First-principles data

- the gas-phase oxidative addition Co(CO)3 + H2 → CoH2(CO)3: ωB97X-D3(BJ) Hirshfeld charge of Co in the first reactant 0.06 e, length of the H-H bond of the second reactant that undergoes reaction 0.76 Å, MBO of the reacting H–H bond in reactant 2 1.00
- gas-phase oxidative addition of H2O to Co(CH2CHCH2)(CO)2 to form CoH(CH2CHCH2)(OH)(CO)2: ωB97X-D3(BJ) Hirshfeld charge of Co in the first reactant -0.01 e, reacting O-H bond distance in reactant 2 0.96 Å, Mayer bond index for the O-H bond that reacts in the second reactant 1.00, Hirshfeld atomic charge q(O) in the second reactant -0.33 e
- gas-phase oxidative addition of CH3OH to Co(CO)2(NO) to form CoH(CH3O)(CO)2(NO): ωB97X-D3(BJ) (remark: spin-contaminated) Hirshfeld charge of Co in the first reactant 0.10 e
- gas-phase reaction CoCp(CO) + SiH3OH → CoH(OSiH3)Cp(CO), second reactant: a molecular model of a lone silanol, in its smallest model; surface modeled: silica: ωB97X-D3(BJ) Hirshfeld charge of Co in the first reactant 0.15 e, reacting H-O bond distance in reactant 2 0.96 Å, Mayer bond index for the H-O bond that reacts in the second reactant 0.94
- gas-phase oxygen transfer CoCp(CO) + N2O → CoOCp(CO) + N2: ωB97X-D3(BJ) Hirshfeld charge of Co in the first reactant 0.15 e, reacting N-O bond distance in reactant 2 1.18 Å, Mayer bond index for the N-O bond that reacts in the second reactant 1.74, q(N) (Hirshfeld, reacting atom of reactant 2) 0.22 e
- gas-phase oxidative addition of CH3CH2I to Co(CO)2(NO) to form Co(C2H5)I(CO)2(NO): ωB97X-D3(BJ) (remark: spin-contaminated) Hirshfeld charge of Co in the first reactant 0.10 e
- gas-phase reaction CoCp(CO) + Si(NH2)4 → CoH(NHSi(NH2)3)Cp(CO), second reactant: a molecular model of an amino group; surface modeled: silicon nitride: ωB97X-D3(BJ) Hirshfeld charge of Co in the first reactant 0.15 e, reacting H-N bond distance in reactant 2 1.01 Å, Mayer bond index for the H-N bond that reacts in the second reactant 0.95
- the gas-phase oxidative addition Co(CH2CHCH2)(CO)2 + SiH2Cl2 → Co(CH2CHCH2)(SiH2Cl)Cl(CO)2: ωB97X-D3(BJ) Hirshfeld charge of Co in the first reactant -0.01 e, reacting Si-Cl bond distance in reactant 2 2.04 Å, Mayer bond index for the Si-Cl bond that reacts in the second reactant 1.18, Hirshfeld atomic charge q(Si) in the second reactant 0.35 e